DFT results

In monovacancy near the interface of Al₂O₃-capped, As-terminated In₀.₅Ga₀.₅As(001), 8.4 Å into the In0.5Ga0.5As from interface 2, the lower As-terminated (001) face of In0.5Ga0.5As against Al2O3, at a site bonded to 4 As / HSE06 hybrid DFT (remark: one site in one model; a metastable level; the defect moves or rebonds away from this site; this method missed its lab check; includes rebonding) / vertical level above valence band of In0.5Ga0.5As (charge +2 to +3): -0.18 eV / relaxation energy after the vertical transition (charge +2 to +3): 0.52 eV / mass-weighted displacement ΔQ between the charge states (+3/+2): 30.7 amu^½ Å